Formula & Symmetry & Case & Functional & Minimum interatomic distance r$_{min}$ for Ta-Ta pairs [Å] & Closest Ta···W contact [Å] & Minimum interatomic distance r$_{min}$ for W-W pairs [Å] \\
\hline
tungsten & Im-3m & randomly distributed substitutional Ta on W sites, 12.0 for every 100 atomic sites of the perfect crystal & DFT (PBEsol) & 2.75 & 2.71 & 2.69 \\